Hf2Al (space group I4/mcm) by PBEsol+SOC → high-energy cut-off of the phonon spectrum 53 meV
NdMgPt (space group P-62m) by r2SCAN → high-energy cut-off of the phonon spectrum 35 meV
Zr<sub>6</sub>GaBi<sub>2</sub> (space group P-62m) by PBEsol+SOC → high-energy cut-off of the phonon spectrum 36 meV
CoPdP (space group P4/nmm) by r2SCAN → high-energy cut-off of the phonon spectrum 56 meV
α-Ga2O3 (space group R-3c), electrons by PBEsol on HSE06 bands → high-energy cut-off of the phonon spectrum 88 meV
ZrSiS (space group P4/nmm) by r2SCAN → high-energy cut-off of the phonon spectrum 49 meV
Hf<sub>2</sub>V<sub>3</sub>Co (space group R-3m) by PBEsol+SOC → high-energy cut-off of the phonon spectrum 41 meV
RhGa<sub>3</sub> (space group Cmcm) by r2SCAN → high-energy cut-off of the phonon spectrum 29 meV
Li<sub>3</sub>Hg (space group Fm-3m) by PBEsol+SOC → high-energy cut-off of the phonon spectrum 48 meV
Mg<sub>2</sub>Ni<sub>3</sub>Si Laves phase by r2SCAN → high-energy cut-off of the phonon spectrum 53 meV
Nb<sub>4</sub>CuSi (space group P4/mcc) by r2SCAN → high-energy cut-off of the phonon spectrum 52 meV
Nb3Sb (space group Pm-3n) by PBEsol+SOC → high-energy cut-off of the phonon spectrum 32 meV
ordered GaAs<sub>0.875</sub>P<sub>0.125</sub> (space group F-43m), hole-type charge carriers by PBEsol on HSE06 bands+SOC → high-energy cut-off of the phonon spectrum 42 meV
NiCu<sub>3</sub> (space group I4/mmm) by r2SCAN → high-energy cut-off of the phonon spectrum 35 meV
NaCl-type ThP by PBEsol+SOC → high-energy cut-off of the phonon spectrum 37 meV
Sm2Pd2Cd (space group P4/mbm) by r2SCAN → high-energy cut-off of the phonon spectrum 19 meV
Mg4Te3Se (space group P-4m2), holes by PBEsol on HSE06 bands+SOC → high-energy cut-off of the phonon spectrum 38 meV
CrB-type ThPt by r2SCAN → high-energy cut-off of the phonon spectrum 17 meV
TaO (space group Pm-3m) by r2SCAN → high-energy cut-off of the phonon spectrum 80 meV
SmPd₂Ga₂ (space group I4/mmm) by r2SCAN → high-energy cut-off of the phonon spectrum 29 meV
KAu5 (space group P6/mmm) by PBEsol+SOC → high-energy cut-off of the phonon spectrum 24 meV
V<sub>4</sub>GaC<sub>3</sub> (space group P6<sub>3</sub>/mmc) by r2SCAN → high-energy cut-off of the phonon spectrum 92 meV
NdIrGe (space group Pnma) by r2SCAN → high-energy cut-off of the phonon spectrum 26 meV
SmNi₂As₂ (space group P4/nmm) by r2SCAN → high-energy cut-off of the phonon spectrum 33 meV
rutile SnO<sub>2</sub>, hole-type charge carriers by PBEsol on HSE06 bands → high-energy cut-off of the phonon spectrum 92 meV
Sr2Pb3 (space group P4/mbm) by r2SCAN → high-energy cut-off of the phonon spectrum 16 meV
Hf<sub>2</sub>N (space group P-3m1) by PBEsol+SOC → high-energy cut-off of the phonon spectrum 66 meV
chalcopyrite CuBS<sub>2</sub>, hole-type charge carriers by PBEsol on HSE06 bands+SOC (remark: The power factor isn't converged with the carriers' mesh of wavevectors) → high-energy cut-off of the phonon spectrum 86 meV
HoPtAs (space group P6<sub>3</sub>/mmc) by r2SCAN → high-energy cut-off of the phonon spectrum 31 meV
Sr2N (space group R-3m) by r2SCAN → high-energy cut-off of the phonon spectrum 51 meV
Cu<sub>2</sub>Al<sub>3</sub> (space group P-3m1) by r2SCAN → high-energy cut-off of the phonon spectrum 46 meV
DyCuPb (space group P6<sub>3</sub>mc) by r2SCAN → high-energy cut-off of the phonon spectrum 21 meV